DFT results

- LaFeIrSi$_2$ (space group I-4m2, #119): r2SCAN near-Fermi-level density of states (DOS, window half-width ≈ 0.4 eV) 0.490 states/eV per atom
- WRu$_3$CoSi$_5$ (space group P4mm, #99): SG4 near-Fermi-level density of states (DOS, window half-width ≈ 0.4 eV) 0.472 states/eV per atom
- Y$_4$ZrSi$_3$ (space group P-31m, #162), Nb substitutional on Zr (Nb$_{Zr}$), 1 in 4: optPBE-vdW near-Fermi-level density of states (DOS, window half-width ≈ 0.4 eV) 0.763 states/eV per atom
- Au$_3$Ag$_7$Zn (space group P3, #143), neutral native Au interstitial (Au$_{i}$), 33-atom cell: r2SCAN (remark: doubtful) near-Fermi-level density of states (DOS, window half-width ≈ 0.4 eV) 0.242 states/eV per atom
- HfRu2In (space group P4/mmm), neutral In-on-Hf antisite, 32-atom cell: PBEsol near-Fermi-level density of states (DOS, window half-width ≈ 0.4 eV) 0.719 states/eV per atom
- CrB-type strontium monogermanide, Ca substitutional on Sr (Ca$_{Sr}$), 1 in 16: PBEsol near-Fermi-level density of states (DOS, window half-width ≈ 0.4 eV) 0.418 states/eV per atom
- Ba3Ta2O7 (space group I4/mmm), neutral C interstitial, 24-atom cell: HSE06 near-Fermi-level density of states (DOS, window half-width ≈ 0.4 eV) 0.165 states/eV per atom
- Sc$_3$Rh$_2$Cu (space group P2/m, #10): r2SCAN near-Fermi-level density of states (DOS, window half-width ≈ 0.4 eV) 0.555 states/eV per atom
- Be3Nb (space group R-3m): AM05 near-Fermi-level density of states (DOS, window half-width ≈ 0.4 eV) 0.329 states/eV per atom
- Ba$_2$GaBi$_5$ (space group I4mm, #107), Sn substitutional on Bi (Sn$_{Bi}$) (12-fold site), 1 in 20: r2SCAN (remark: doubtful) near-Fermi-level density of states (DOS, window half-width ≈ 0.4 eV) 0.439 states/eV per atom
- ZrPt$_2$Se$_4$Te$_2$ (space group P3m1, #156): HSE06+D3(BJ) near-Fermi-level density of states (DOS, window half-width ≈ 0.4 eV) 0.135 states/eV per atom
- Nb6WCN6 (space group P3m1), Ta_Nb defect (site 2 of 6), 16.7% Ta-doped: PBEsol near-Fermi-level density of states (DOS, window half-width ≈ 0.4 eV) 0.158 states/eV per atom
- Pt$_3$In$_2$ (space group P6$_3$/mmc, #194), Ge substitutional on Pt (Ge$_{Pt}$), 1 in 24: HSE06 near-Fermi-level density of states (DOS, window half-width ≈ 0.4 eV) 0.215 states/eV per atom
- CsTlTcFCl$_5$ (space group Imm2, #44): optB88-vdW (remark: doubtful: the average over energy may be far from the value at the Fermi level itself, and can even change the other way) near-Fermi-level density of states (DOS, window half-width ≈ 0.4 eV) 0.893 states/eV per atom
- ZrMnIr (space group C2/m, #12), Ti substitutional on Mn (Ti$_{Mn}$), 1 in 12: SOGGA near-Fermi-level density of states (DOS, window half-width ≈ 0.4 eV) 0.941 states/eV per atom, electron spin polarization in an energy window around E$_F$ -2.87 %, largest atomic spin magnetic moment 2.237 μB
- yttrium disilicide (space group P6/mmm, #191): LDA near-Fermi-level density of states (DOS, window half-width ≈ 0.4 eV) 0.520 states/eV per atom